LAK on r²SCAN geometries run on amorphous InGaZnO4 of low density (5.53 g/cm³), O atom (bonded to 1 In, 1 Ga and 1 Zn; 3.05 Å from the defect) at interstitial H (charge -1; as H on metal; nearest metals Ga at 1.6 Å, Zn at 2.0 Å, Ga at 2.6 Å, Zn at 3.1 Å and In at 3.2 Å) (remark: such values missed their lab check; a learned potential made the glass; usually not the lowest form at this charge) finished: ¹⁷O quadrupolar coupling constant C_Q = 5.12 MHz